First-principles data

- LuAlTeO6 [P312, no. 149], temperature: 300, mass of: Lu, mass: 87.6: Boltzmann equation in r2SCAN, with Lu's mass set to 87.6 share of the lattice thermal conductivity that is tunnelling between modes at 300 K by the Boltzmann equation in r2SCAN, with one element's mass changed 1.15 %, share of the heat-carrying phonons' scattering that is by four-phonon collisions at 300 K by the Boltzmann equation in r2SCAN, with one element's mass changed 2.5 %, free path beyond which half of the heat is carried at 300 K by the Boltzmann equation in r2SCAN, with one element's mass changed 53.7 nm, lattice thermal conductivity along a at 300 K by the Boltzmann equation in r2SCAN, with one element's mass changed 15.26 W/(m K), lattice thermal conductivity along b at 300 K by the Boltzmann equation in r2SCAN, with one element's mass changed 15.26 W/(m K), lattice thermal conductivity along c at 300 K by the Boltzmann equation in r2SCAN, with one element's mass changed 12.09 W/(m K)
- WS2 [P63/mmc, no. 194], temperature: 300, mass of: W, mass: 96.0: Boltzmann equation in r2SCAN+rVV10, with W's mass set to 96 (remark: relaxed again to a volume 8% larger than its try's) share of the lattice thermal conductivity that is tunnelling between modes at 300 K by the Boltzmann equation in r2SCAN, with one element's mass changed 0.03 %, share of the heat-carrying phonons' scattering that is by four-phonon collisions at 300 K by the Boltzmann equation in r2SCAN, with one element's mass changed 2.1 %, free path beyond which half of the heat is carried at 300 K by the Boltzmann equation in r2SCAN, with one element's mass changed 216.9 nm, lattice thermal conductivity along a at 300 K by the Boltzmann equation in r2SCAN, with one element's mass changed 138.31 W/(m K), lattice thermal conductivity along b at 300 K by the Boltzmann equation in r2SCAN, with one element's mass changed 138.31 W/(m K), lattice thermal conductivity along c at 300 K by the Boltzmann equation in r2SCAN, with one element's mass changed 4.62 W/(m K)
- Bi2MgO6 [P42/mnm], temperature: 300, grain: 50, mass of: Mg, mass: 209.0: Boltzmann equation in r2SCAN, with Mg's mass set to 209 share of the lattice thermal conductivity that is tunnelling between modes at 300 K by the Boltzmann equation in r2SCAN, with one element's mass changed 2.08 %, share of the heat-carrying phonons' scattering that is by four-phonon collisions at 300 K by the Boltzmann equation in r2SCAN, with one element's mass changed 6.5 %, free path beyond which half of the heat is carried at 300 K by the Boltzmann equation in r2SCAN, with one element's mass changed 56.9 nm, lattice thermal conductivity along a at 300 K by the Boltzmann equation in r2SCAN, with one element's mass changed 12.60 W/(m K), lattice thermal conductivity along b at 300 K by the Boltzmann equation in r2SCAN, with one element's mass changed 12.60 W/(m K), lattice thermal conductivity along c at 300 K by the Boltzmann equation in r2SCAN, with one element's mass changed 12.14 W/(m K)
- MgAu2O4 [C2/c], temperature: 300, mass of: Mg, mass: 200.0: Boltzmann equation in r2SCAN, with Mg's mass set to 200 share of the lattice thermal conductivity that is tunnelling between modes at 300 K by the Boltzmann equation in r2SCAN, with one element's mass changed 6.34 %, share of the heat-carrying phonons' scattering that is by four-phonon collisions at 300 K by the Boltzmann equation in r2SCAN, with one element's mass changed 14.6 %, free path beyond which half of the heat is carried at 300 K by the Boltzmann equation in r2SCAN, with one element's mass changed 9.9 nm, lattice thermal conductivity along a at 300 K by the Boltzmann equation in r2SCAN, with one element's mass changed 3.46 W/(m K), lattice thermal conductivity along b at 300 K by the Boltzmann equation in r2SCAN, with one element's mass changed 3.44 W/(m K), lattice thermal conductivity along c at 300 K by the Boltzmann equation in r2SCAN, with one element's mass changed 4.31 W/(m K)
- Cu3TaTe4 [P-43m, no. 215], temperature: 300, mass of: Cu, mass: 16.0: Boltzmann equation in r2SCAN, with Cu's mass set to 16 share of the lattice thermal conductivity that is tunnelling between modes at 300 K by the Boltzmann equation in r2SCAN, with one element's mass changed 0.45 %, share of the heat-carrying phonons' scattering that is by four-phonon collisions at 300 K by the Boltzmann equation in r2SCAN, with one element's mass changed 13.0 %, free path beyond which half of the heat is carried at 300 K by the Boltzmann equation in r2SCAN, with one element's mass changed 143.8 nm, lattice thermal conductivity along a at 300 K by the Boltzmann equation in r2SCAN, with one element's mass changed 9.00 W/(m K), lattice thermal conductivity along b at 300 K by the Boltzmann equation in r2SCAN, with one element's mass changed 9.00 W/(m K), lattice thermal conductivity along c at 300 K by the Boltzmann equation in r2SCAN, with one element's mass changed 9.00 W/(m K)
- ZnBe3Te4 [P-43m, no. 215], temperature: 300, mass of: Zn, mass: 9.0: Boltzmann equation in r2SCAN, with Zn's mass set to 9 share of the lattice thermal conductivity that is tunnelling between modes at 300 K by the Boltzmann equation in r2SCAN, with one element's mass changed 1.00 %, share of the heat-carrying phonons' scattering that is by four-phonon collisions at 300 K by the Boltzmann equation in r2SCAN, with one element's mass changed 9.0 %, free path beyond which half of the heat is carried at 300 K by the Boltzmann equation in r2SCAN, with one element's mass changed 120.8 nm, lattice thermal conductivity along a at 300 K by the Boltzmann equation in r2SCAN, with one element's mass changed 39.39 W/(m K), lattice thermal conductivity along b at 300 K by the Boltzmann equation in r2SCAN, with one element's mass changed 39.39 W/(m K), lattice thermal conductivity along c at 300 K by the Boltzmann equation in r2SCAN, with one element's mass changed 39.39 W/(m K)
- MgS [F-43m, no. 216], temperature: 300, mass of: S, mass: 79.0: Boltzmann equation in r2SCAN+rVV10, with S's mass set to 79 share of the lattice thermal conductivity that is tunnelling between modes at 300 K by the Boltzmann equation in r2SCAN, with one element's mass changed 0.38 %, share of the heat-carrying phonons' scattering that is by four-phonon collisions at 300 K by the Boltzmann equation in r2SCAN, with one element's mass changed 14.8 %, free path beyond which half of the heat is carried at 300 K by the Boltzmann equation in r2SCAN, with one element's mass changed 89.3 nm, lattice thermal conductivity along a at 300 K by the Boltzmann equation in r2SCAN, with one element's mass changed 36.17 W/(m K), lattice thermal conductivity along b at 300 K by the Boltzmann equation in r2SCAN, with one element's mass changed 36.17 W/(m K), lattice thermal conductivity along c at 300 K by the Boltzmann equation in r2SCAN, with one element's mass changed 36.17 W/(m K)
- Mo2SiS6 [P-3m1, no. 164], temperature: 300, mass of: Mo, mass: 183.8: Boltzmann equation in r2SCAN+rVV10, with Mo's mass set to 183.8 share of the lattice thermal conductivity that is tunnelling between modes at 300 K by the Boltzmann equation in r2SCAN, with one element's mass changed 0.20 %, share of the heat-carrying phonons' scattering that is by four-phonon collisions at 300 K by the Boltzmann equation in r2SCAN, with one element's mass changed 2.4 %, free path beyond which half of the heat is carried at 300 K by the Boltzmann equation in r2SCAN, with one element's mass changed 155.1 nm, lattice thermal conductivity along a at 300 K by the Boltzmann equation in r2SCAN, with one element's mass changed 74.95 W/(m K), lattice thermal conductivity along b at 300 K by the Boltzmann equation in r2SCAN, with one element's mass changed 74.95 W/(m K), lattice thermal conductivity along c at 300 K by the Boltzmann equation in r2SCAN, with one element's mass changed 1.28 W/(m K)
- ScRh(BO3)2 [R-3, no. 148], temperature: 300, mass of: Rh, mass: 52.0: Boltzmann equation in r2SCAN, with Rh's mass set to 52 share of the lattice thermal conductivity that is tunnelling between modes at 300 K by the Boltzmann equation in r2SCAN, with one element's mass changed 1.06 %, share of the heat-carrying phonons' scattering that is by four-phonon collisions at 300 K by the Boltzmann equation in r2SCAN, with one element's mass changed 3.2 %, free path beyond which half of the heat is carried at 300 K by the Boltzmann equation in r2SCAN, with one element's mass changed 61.2 nm, lattice thermal conductivity along a at 300 K by the Boltzmann equation in r2SCAN, with one element's mass changed 30.53 W/(m K), lattice thermal conductivity along b at 300 K by the Boltzmann equation in r2SCAN, with one element's mass changed 30.53 W/(m K), lattice thermal conductivity along c at 300 K by the Boltzmann equation in r2SCAN, with one element's mass changed 23.17 W/(m K)
- Ag2CdSiTe4 [I-4, no. 82], temperature: 300, mass of: Cd, mass: 200.6: Boltzmann equation in r2SCAN, with Cd's mass set to 200.6 share of the lattice thermal conductivity that is tunnelling between modes at 300 K by the Boltzmann equation in r2SCAN, with one element's mass changed 8.76 %, share of the heat-carrying phonons' scattering that is by four-phonon collisions at 300 K by the Boltzmann equation in r2SCAN, with one element's mass changed 27.4 %, free path beyond which half of the heat is carried at 300 K by the Boltzmann equation in r2SCAN, with one element's mass changed 69.6 nm, lattice thermal conductivity along a at 300 K by the Boltzmann equation in r2SCAN, with one element's mass changed 0.95 W/(m K), lattice thermal conductivity along b at 300 K by the Boltzmann equation in r2SCAN, with one element's mass changed 0.95 W/(m K), lattice thermal conductivity along c at 300 K by the Boltzmann equation in r2SCAN, with one element's mass changed 1.01 W/(m K)
- BaYbFe6Pt2Sb24 [R-3, no. 148], temperature: 300, mass of: Yb, mass: 40.0: Boltzmann equation in r2SCAN, with Yb's mass set to 40 share of the lattice thermal conductivity that is tunnelling between modes at 300 K by the Boltzmann equation in r2SCAN, with one element's mass changed 23.03 %, share of the heat-carrying phonons' scattering that is by four-phonon collisions at 300 K by the Boltzmann equation in r2SCAN, with one element's mass changed 28.3 %, free path beyond which half of the heat is carried at 300 K by the Boltzmann equation in r2SCAN, with one element's mass changed 13.5 nm, lattice thermal conductivity along a at 300 K by the Boltzmann equation in r2SCAN, with one element's mass changed 1.18 W/(m K), lattice thermal conductivity along b at 300 K by the Boltzmann equation in r2SCAN, with one element's mass changed 1.18 W/(m K), lattice thermal conductivity along c at 300 K by the Boltzmann equation in r2SCAN, with one element's mass changed 1.30 W/(m K)
- double perovskite La2MgGeO6, temperature: 300, mass of: O, mass: 4.0: Boltzmann equation in r2SCAN, with O's mass set to 4 share of the lattice thermal conductivity that is tunnelling between modes at 300 K by the Boltzmann equation in r2SCAN, with one element's mass changed 5.09 %, share of the heat-carrying phonons' scattering that is by four-phonon collisions at 300 K by the Boltzmann equation in r2SCAN, with one element's mass changed 19.0 %, free path beyond which half of the heat is carried at 300 K by the Boltzmann equation in r2SCAN, with one element's mass changed 40.8 nm, lattice thermal conductivity along a at 300 K by the Boltzmann equation in r2SCAN, with one element's mass changed 5.96 W/(m K), lattice thermal conductivity along b at 300 K by the Boltzmann equation in r2SCAN, with one element's mass changed 5.96 W/(m K), lattice thermal conductivity along c at 300 K by the Boltzmann equation in r2SCAN, with one element's mass changed 7.83 W/(m K)
- Be2PoTe [I-42d, no. 122], temperature: 300, mass of: Po, mass: 127.6: Boltzmann equation in r2SCAN+rVV10, with Po's mass set to 127.6 share of the lattice thermal conductivity that is tunnelling between modes at 300 K by the Boltzmann equation in r2SCAN, with one element's mass changed 1.44 %, share of the heat-carrying phonons' scattering that is by four-phonon collisions at 300 K by the Boltzmann equation in r2SCAN, with one element's mass changed 15.2 %, free path beyond which half of the heat is carried at 300 K by the Boltzmann equation in r2SCAN, with one element's mass changed 190.3 nm, lattice thermal conductivity along a at 300 K by the Boltzmann equation in r2SCAN, with one element's mass changed 74.40 W/(m K), lattice thermal conductivity along b at 300 K by the Boltzmann equation in r2SCAN, with one element's mass changed 74.40 W/(m K), lattice thermal conductivity along c at 300 K by the Boltzmann equation in r2SCAN, with one element's mass changed 65.45 W/(m K)
- PbRh2O4 [P21/m, no. 11], temperature: 300, mass of: Pb, mass: 40.0: Boltzmann equation in r2SCAN, with Pb's mass set to 40 share of the lattice thermal conductivity that is tunnelling between modes at 300 K by the Boltzmann equation in r2SCAN, with one element's mass changed 3.08 %, share of the heat-carrying phonons' scattering that is by four-phonon collisions at 300 K by the Boltzmann equation in r2SCAN, with one element's mass changed 10.9 %, free path beyond which half of the heat is carried at 300 K by the Boltzmann equation in r2SCAN, with one element's mass changed 26.2 nm, lattice thermal conductivity along a at 300 K by the Boltzmann equation in r2SCAN, with one element's mass changed 18.83 W/(m K), lattice thermal conductivity along b at 300 K by the Boltzmann equation in r2SCAN, with one element's mass changed 20.03 W/(m K), lattice thermal conductivity along c at 300 K by the Boltzmann equation in r2SCAN, with one element's mass changed 5.06 W/(m K)
- Al2GeTe [I-42d, no. 122], temperature: 300, mass of: Ge, mass: 127.6: Boltzmann equation in r2SCAN+rVV10, with Ge's mass set to 127.6 share of the lattice thermal conductivity that is tunnelling between modes at 300 K by the Boltzmann equation in r2SCAN, with one element's mass changed 0.80 %, share of the heat-carrying phonons' scattering that is by four-phonon collisions at 300 K by the Boltzmann equation in r2SCAN, with one element's mass changed 9.8 %, free path beyond which half of the heat is carried at 300 K by the Boltzmann equation in r2SCAN, with one element's mass changed 296.9 nm, lattice thermal conductivity along a at 300 K by the Boltzmann equation in r2SCAN, with one element's mass changed 21.75 W/(m K), lattice thermal conductivity along b at 300 K by the Boltzmann equation in r2SCAN, with one element's mass changed 21.75 W/(m K), lattice thermal conductivity along c at 300 K by the Boltzmann equation in r2SCAN, with one element's mass changed 20.19 W/(m K)
- MgBe3Te4 [P-43m], temperature: 300, mass of: Mg, mass: 9.0: Boltzmann equation in r2SCAN+rVV10, with Mg's mass set to 9 share of the lattice thermal conductivity that is tunnelling between modes at 300 K by the Boltzmann equation in r2SCAN, with one element's mass changed 0.86 %, share of the heat-carrying phonons' scattering that is by four-phonon collisions at 300 K by the Boltzmann equation in r2SCAN, with one element's mass changed 8.1 %, free path beyond which half of the heat is carried at 300 K by the Boltzmann equation in r2SCAN, with one element's mass changed 77.9 nm, lattice thermal conductivity along a at 300 K by the Boltzmann equation in r2SCAN, with one element's mass changed 18.43 W/(m K), lattice thermal conductivity along b at 300 K by the Boltzmann equation in r2SCAN, with one element's mass changed 18.43 W/(m K), lattice thermal conductivity along c at 300 K by the Boltzmann equation in r2SCAN, with one element's mass changed 18.43 W/(m K)